First-principles data

gaseous RuO2Br, name: bromodioxoruthenium; CCSD(T)//ωB97X-D3(BJ) (remark: not checked against measurements); IE_v: 10.15 eV; vertical EA: 3.06 eV; adiabatic electron affinity: 3.35 eV; vertical detachment energy (VDE) of the anion: 3.41 eV
aqueous [Ge(OH)4], tetrahedral, singlet; B3LYP-D4/C-PCM with no outer waters; Ge–OH bond length: 1.774 angstrom
diamond cubic Si, Ni_i–S_Si pair, net spin moment: 1 μB for charge +1, 0 μB for charge 0, metastable defect configuration for charge +1; DD-r²SCAN (remark: it has rearranged away from the named sites; such values missed their lab check); PL band width W(0 K) for electron capture by the +1 state: 0.12 eV; PL band width W(0 K) for hole capture by the 0 state: 0.12 eV
zinc-blende GeSi in F-43m, Ta on Ge's site; HSE06 (remark: unreliable, as a larger cell changes the relaxation energy greatly); mean phonon energy ħω for electron capture at q = 0: 32 meV
a-InGaO (In:Ga = 1:2), Ga atom (bonded to 5 O; 3.94 Å from the defect) at an O vacancy holding one H (charge +1; as H on metal; the missing O was bonded to 2 In and 1 Ga; nearest metals Ga at 1.9 Å, In at 2.2 Å, In at 2.4 Å, Ga at 3.0 Å and Ga at 3.4 Å); r2SCAN (remark: not checked against measurements; a learned potential made the glass; without the cell's charged background, about 0.2 eV higher per unit of positive charge; with the core hole its sign may differ); initial-state Ga 1s core-level shift (CLS) from the mean Ga binding energy in the defect-free film: 0.23 eV; initial-state Ga 1s core-level binding energy shift relative to the same atom in the defect-free structure: 0.06 eV
amorphous InGaZnO4, O atom (bonded to 2 In, 1 Ga and 1 Zn; 3.70 Å from the defect) at an O vacancy (charge +2; the missing O was bonded to 2 In and 1 Ga; nearest metals In at 2.3 Å, Ga at 2.9 Å, In at 3.0 Å, Ga at 3.7 Å and Ga at 3.8 Å); LAK on r²SCAN geometries (remark: such values missed their lab check; a learned potential made the glass; the sign means little, as η is near 1); nuclear quadrupole coupling constant C_Q of ¹⁷O: 2.56 MHz
reactant complex (RC) of the oxidative addition NiCl2(g) + NH3(g) → NiH(NH2)Cl2(g), spin triplet; ωB97M-V//ωB97X-D3(BJ) (remark: not checked against measurements); ΔH_298 with respect to the isolated reactants: -122.6 kJ mol⁻¹
a-InZnO (In:Zn = 5:1), Zn atom (bonded to 5 O; 3.53 Å from the defect) at an O vacancy (charge 0; the missing O was bonded to 3 In; nearest metals In at 1.9 Å, In at 2.5 Å, In at 2.5 Å, In at 3.1 Å and In at 3.3 Å); HSE06 on r²SCAN geometries (remark: such values missed their lab check; a learned potential made the glass; it may ionize in a larger cell); ⁶⁷Zn quadrupole coupling constant (C_Q): 32.3 MHz
surface reaction CH3C(CH)O_ads → CH3C(C)O_ads + H_ads on single-crystal Ru(10-15); rev-vdW-DF2; length of the breaking C-H bond in the transition state: 1.43 angstrom; TS imaginary mode frequency with a frozen slab (absolute value): 602 cm-1; total net Bader charge of the adsorbed species in the TS geometry: -0.89 e; ZPE correction to E_a,fwd: -0.15 eV
amorphous TiO2 with 4.1 OH/nm², reaction O-H* + HfCp(OMe)3 → O-Hf(OMe)3* + CpH (HfCp(OMe)3 = (cyclopentadienyl)trimethoxohafnium), A = 1.46 nm² per cell; rev-vdW-DF2//r²SCAN+rVV10 (remark: not checked against measurements; one patch of a glass that a learned potential made); ΔE_r for forming the adsorbed products from the non-interacting reactants: -1.45 eV; overall energy change of reaction from isolated reactants to isolated products: -1.14 eV; desorption energy of the gaseous by-product: 0.32 eV
low quartz (SiO2), Os_Si center, total magnetic moment 2 μB for q = -2 and 3 μB for q = -3; DD-r²SCAN + one-dimensional multiphonon theory with HSE06 coupling (remark: a lower electronic state was found; an unsure charge correction; the repulsion is overstated; such values missed their lab check badly, and real capture can be far faster); direct multiphonon electron capture cross-section at room temperature, charge state -2: 1e-22 cm²
the gas-phase dissociation N2O⁻ → N2 + O⁻, parent molecule: nitrous oxide; ωB97M-V//ωB97X-D3(BJ) (remark: not checked against measurements; the ion is at best metastable); dissociation energy at 0 K: 0.10 eV